Computed values

## gas-phase dissociation MoCp2Me⁺ → MoCpMe + Cp⁺
ωB97M-V//ωB97X-D3(BJ) results
remark: not checked against measurements; a ground state's spin is unsure
ΔE_diss(0 K): 6.66 eV

## gas-phase dissociation AsCl2(NEt2)⁺ → AsCl2 + NEt2⁺ (rearranged)
ωB97M-V//ωB97X-D3(BJ) results
remark: not checked against measurements; the ion is at best metastable
ΔE_diss(0 K): -0.61 eV

## gas-phase dissociation GaCl3(NHMe2)⁺ (in loosely held pieces) → GaCl3 + HNMe2⁺
ωB97M-V//ωB97X-D3(BJ) results
remark: not checked against measurements
ΔE_diss(0 K): 0.42 eV

## the gas-phase dissociation C5Me5⁺ → C10H14 (SMILES C=C1C(C)=C(C)C(C)=C1C) + H⁺, parent molecule: pentamethylcyclopentadienyl radical
ωB97M-V//ωB97X-D3(BJ) results
remark: not checked against measurements
ΔE_diss(0 K): 8.83 eV

## gas-phase dissociation Co(O2CH)2⁺ → Co(O2CH) + O2CH⁺ (rearranged)
ωB97M-V//ωB97X-D3(BJ) results
remark: not checked against measurements
ΔE_diss(0 K): 2.66 eV

## gas-phase dissociation OCH2CF3⁺ (rearranged) → CF3⁺ + HCHO, parent molecule: 2,2,2-trifluoroethoxyl radical
ωB97M-V//ωB97X-D3(BJ) results
remark: not checked against measurements
ΔE_diss(0 K): 2.02 eV

## the gas-phase dissociation V(SiH3)3⁻ → V(SiH3)2⁻ + SiH3
ωB97M-V//ωB97X-D3(BJ) results
remark: not checked against measurements
ΔE_diss(0 K): 2.34 eV

## unimolecular decomposition Si(SiH3)Cl2⁻ → Cl⁻ + Si(SiH3)Cl in vacuum
ωB97M-V//ωB97X-D3(BJ) results
remark: not checked against measurements
ΔE_diss(0 K): 2.44 eV

## gas-phase dissociation SnMeBr3⁺ → SnBr3⁺ + CH3
ωB97M-V//ωB97X-D3(BJ) results
remark: not checked against measurements
ΔE_diss(0 K): 1.21 eV

## gas-phase dissociation BMe⁺ → B⁺ + CH3
ωB97M-V//ωB97X-D3(BJ) results
remark: not checked against measurements
ΔE_diss(0 K): 3.51 eV

## SiH3⁺ formation by elimination of neutral Se(SiH3) from gas-phase Se(SiH3)2⁺
ωB97M-V//ωB97X-D3(BJ) results
remark: not checked against measurements
ΔE_diss(0 K): 2.47 eV

## gas-phase dissociation MeSH⁺ → CH3⁺ + SH, parent molecule: methanethiol
ωB97M-V//ωB97X-D3(BJ) results
remark: not checked against measurements
ΔE_diss(0 K): 3.56 eV

## reaction HCHO⁺(g) → HCO⁺(g) + H(g)
ωB97M-V//ωB97X-D3(BJ) results
remark: not checked against measurements
ΔE_diss(0 K): 1.16 eV

## breakup of the free negative ion TaCl3Br2⁻ into TaCl3Br⁻ and Br fragments
ωB97M-V//ωB97X-D3(BJ) results
remark: not checked against measurements; far from the other functionals; a ground state's spin is unsure
ΔE_diss(0 K): 3.56 eV

## dissociation of gaseous YCl2(SH)⁻ into YCl2 and SH⁻
ωB97M-V//ωB97X-D3(BJ) results
remark: not checked against measurements
ΔE_diss(0 K): 3.14 eV

## gas-phase dissociation TiCpBr3⁺ → TiCpBr2⁺ + Br
ωB97M-V//ωB97X-D3(BJ) results
remark: not checked against measurements
ΔE_diss(0 K): 1.24 eV

## the gas-phase dissociation SeCl(NHMe)⁺ → Se(NHMe) + Cl⁺
ωB97M-V//ωB97X-D3(BJ) results
remark: not checked against measurements
ΔE_diss(0 K): 7.13 eV

## gas-phase dissociation ZrCl3(NEtMe)⁺ → ZrCl3⁺ + NEtMe
ωB97M-V//ωB97X-D3(BJ) results
remark: not checked against measurements
ΔE_diss(0 K): 3.27 eV

## gas-phase dissociation AlMe(acac)⁺ → Al(acac) + CH3⁺, acac: acetylacetonato
ωB97M-V//ωB97X-D3(BJ) results
remark: not checked against measurements
ΔE_diss(0 K): 6.77 eV

## gas-phase dissociation Ti(vinyl)(OMe)3⁻ → Ti(vinyl)(OMe)2 + OCH3⁻
ωB97M-V//ωB97X-D3(BJ) results
remark: not checked against measurements
ΔE_diss(0 K): 3.30 eV

## reaction CoH(CO)4⁺(g) → Co(CO)4⁺(g) + H(g)
ωB97M-V//ωB97X-D3(BJ) results
remark: not checked against measurements; far from the other functionals; the double hybrid and the other functionals disagree; a ground state's spin is unsure
ΔE_diss(0 K): 1.85 eV

## the gas-phase dissociation VCl3(OEt)⁺ → VCl3 + OEt⁺ (rearranged)
ωB97M-V//ωB97X-D3(BJ) results
remark: not checked against measurements
ΔE_diss(0 K): 0.63 eV

## reaction HNSi⁺(g) → NH⁺(g) + Si(g), parent molecule: iminosilylene
ωB97M-V//ωB97X-D3(BJ) results
remark: not checked against measurements; a ground state's spin is unsure
ΔE_diss(0 K): 10.01 eV

## the gas-phase dissociation BBr3(CO)⁺ → BBr3⁺ + CO
ωB97M-V//ωB97X-D3(BJ) results
remark: not checked against measurements
ΔE_diss(0 K): 0.57 eV